DFT results

crystal  symmetry  theory  calculated band gap [eV]
trigonal In3NAs2  P3m1, trigonal  HSE06  0.0